Computed values

LDA run on CrIn12 in Im-3 (remark: not the ground state) finished: density of states within about 0.4 eV of the Fermi energy = 0.488 states/eV per atom, near-EF spin polarization = -4.48 %, largest local magnetic moment (spin contribution) = 3.634 μB
DD-RSH-CAM run on SrZrO3 in R3c, on the lattice of SrTiO3 finished: computed energy gap = 7.16 eV
PBEsol+DMFT run on BeMnSe2 in I-42d finished: max. long-lived d moment (PM state) = 4.805 μB, maximum instantaneous local moment of a d shell = 4.825 μB
PBEsol run on Co3 Ni2 Pd3 Pt2 in P4mm finished: mean atomic volume = 12.8 Å3/atom
LDA run on As1 Cr1 Se4 in C2/m, 120° magnetic spiral finished: magnetization M = 0.00 μB/atom
rev-vdW-DF2 run on I2 O1 S1 in P21/c, external pressure of 1 GPa finished: mean atomic volume = 27.6 Å3/atom
rVV10 run on Ni1 Sb1 Se4 in C2/m, external pressure of 0.5 GPa finished: density of states within about 0.2 eV of the Fermi energy = 0.604 states/eV per atom
HSE06+BSE run on antimony oxychloride (SbOCl) in P4/nmm, keeping the SbOBr lattice finished: optical transition energy (median) = 5.444 eV
SevenNet-l3i5 (machine-learned potential) run on Ni2 Pt1 Sn4 in R-3m finished: lowest zone-centre optic mode frequency (negative when imaginary) = 53.47 cm⁻¹
LDA run on Pb2Mg2SSe3 in P3m1 (remark: doubtful: it includes the strain energy of another functional's geometry) finished: ΔHf = -0.77 eV atom⁻¹
r²SCAN run on Ni1 Ti1 Zn5 in P4/mmm, (001) in-plane biaxial strain of +2.4% finished: length of lattice vector a = 4.180 Å, c lattice constant = 5.899 Å, density = 6.985 g/cc, average nearest-neighbor distance = 2.512 Å, shortest Zn nearest-neighbour distance = 2.443 Å, longest Zn bond length in the first coordination shell = 2.955 Å
rMS-RPBEl run on Al1 Au1 Mn1 Ni1 in Pmmm (remark: not the ground state) finished: computed energy gap = 0.00 eV
PBEsol run on Ni4Cu5In3 in P3m1 finished: mean atomic volume = 13.1 Å3/atom
r²SCAN run on Li2AgAsI6 in R-3, at 4 GPa (remark: doubtful) finished: effective mass of electrons = 0.43 m₀
HSE06 run on ordered Mg0.4Hg0.2Zn0.4Te in I-4m2 finished: density = 5.274 g/cc, average nearest-neighbor distance = 2.727 Å, length of lattice vector a = 4.481 Å, c lattice constant = 31.93 Å, average Hg-site bond length (4 nearest neighbors) = 2.823 Å
HSE06+D3(BJ) run on ZrSnSe2Te2 in P2/m finished: density of states within about 0.2 eV of the Fermi energy = 0.220 states/eV per atom